Within DFT (PBEsol), monoclinic Na₂LaSbTe₄ (P2/m, #10) (remark: doubtful) is found to have a static k value of 37.9.
A (0 0 1)-oriented surface of monoclinic CsAlSe₂ (cesium aluminum selenide) (C2/c, #15) (22.2 Å thick) was studied in HSEsol, where its electron affinity (EA) equals 2.33 eV.